Crystal; Space group; System; Theory; Result; experimental value
Cr4Zn2CAs; P-3m1; -; DFT-PBEsol; "elastic stiffness constant C13 126.2 GPa; elastic stiffness constant C33 318.1 GPa; elastic stiffness constant C44 96.03 GPa; largest atomic spin magnetic moment 0.306 μB; Poisson's ratio from the Hill-averaged bulk and shear moduli 0.273; longitudinal sound velocity v_l (polycrystalline) 6.341 km s⁻¹"; -
Lu6TeO12; R-3; on the lattice of Bi6TeO12; DFT (r2SCAN); "elastic stiffness constant C13 47.27 GPa; elastic stiffness constant C33 189.4 GPa; elastic stiffness constant C44 68.03 GPa; Poisson's ratio from the Hill-averaged bulk and shear moduli 0.198; longitudinal sound velocity v_l (polycrystalline) 4.027 km s⁻¹; isotropic aggregate V_S 2.472 km s⁻¹"; -
S; I4/mmm; -; rVV10; "elastic stiffness constant C13 5.41 GPa; elastic stiffness constant C33 44.67 GPa; elastic stiffness constant C44 6.66 GPa; Poisson's ratio from the Hill-averaged bulk and shear moduli 0.313"; S (amorphous, glassy): Poisson's ratio = 0.379 (273 K)
Mn5P3; I4/mcm; -; DFT-PBEsol; "elastic stiffness constant C13 142.5 GPa; elastic stiffness constant C33 206.7 GPa; elastic stiffness constant C44 92.63 GPa; largest atomic spin magnetic moment 1.762 μB; Poisson's ratio from the Hill-averaged bulk and shear moduli 0.314; longitudinal sound velocity v_l (polycrystalline) 5.737 km s⁻¹"; -
Mg3Zn3Se4Te2; P3m1; on the lattice of Mg3Cd3Se4Te2; DFT-PBEsol; "elastic stiffness constant C13 14.24 GPa; elastic stiffness constant C33 65.30 GPa; elastic stiffness constant C44 15.59 GPa; Poisson's ratio from the Hill-averaged bulk and shear moduli 0.250; longitudinal sound velocity v_l (polycrystalline) 3.687 km s⁻¹; isotropic aggregate V_S 2.130 km s⁻¹"; -
MnCoP; P-62m; lattice fixed to that of MnRhP; DFT (r2SCAN); "elastic stiffness constant C13 31.25 GPa; elastic stiffness constant C33 173.3 GPa; elastic stiffness constant C44 41.07 GPa; largest atomic spin magnetic moment 3.865 μB; Poisson's ratio from the Hill-averaged bulk and shear moduli 0.134; longitudinal sound velocity v_l (polycrystalline) 4.387 km s⁻¹"; -
Sr2SbI; R-3m; -; DFT-PBEsol; "elastic stiffness constant C13 15.91 GPa; elastic stiffness constant C33 32.19 GPa; elastic stiffness constant C44 15.52 GPa; Poisson's ratio from the Hill-averaged bulk and shear moduli 0.253; longitudinal sound velocity v_l (polycrystalline) 3.083 km s⁻¹; isotropic aggregate V_S 1.772 km s⁻¹"; -
Hf2CrZn; P4/mmm; -; DFT (r2SCAN); "elastic stiffness constant C13 97.12 GPa; elastic stiffness constant C33 165.2 GPa; elastic stiffness constant C44 45.18 GPa; Poisson's ratio from the Hill-averaged bulk and shear moduli 0.329; longitudinal sound velocity v_l (polycrystalline) 4.145 km s⁻¹; isotropic aggregate V_S 2.093 km s⁻¹"; -
HfMn2Zn3; P4/mmm; lattice fixed to that of HfTi2Zn3; DFT (r2SCAN); "elastic stiffness constant C13 71.89 GPa; elastic stiffness constant C33 91.33 GPa; elastic stiffness constant C44 82.09 GPa; largest atomic spin magnetic moment 3.973 μB; Poisson's ratio from the Hill-averaged bulk and shear moduli 0.292"; -
TiFe4Al8; I4/mmm; external pressure of 5 GPa; DFT-PBEsol; "elastic stiffness constant C13 75.13 GPa; elastic stiffness constant C33 324.3 GPa; elastic stiffness constant C44 81.26 GPa; largest atomic spin magnetic moment 1.225 μB; Poisson's ratio from the Hill-averaged bulk and shear moduli 0.240; longitudinal sound velocity v_l (polycrystalline) 7.883 km s⁻¹"; -
NaAlS2; P-3m1; -; DFT (LDA); "elastic stiffness constant C13 25.05 GPa; elastic stiffness constant C33 124.4 GPa; elastic stiffness constant C44 32.33 GPa; Poisson's ratio from the Hill-averaged bulk and shear moduli 0.240; longitudinal sound velocity v_l (polycrystalline) 6.745 km s⁻¹; isotropic aggregate V_S 3.945 km s⁻¹"; -
YbAu2; P6/mmm; -; DFT-PBEsol; "elastic stiffness constant C13 45.20 GPa; elastic stiffness constant C33 66.97 GPa; elastic stiffness constant C44 22.60 GPa; Poisson's ratio from the Hill-averaged bulk and shear moduli 0.393"; -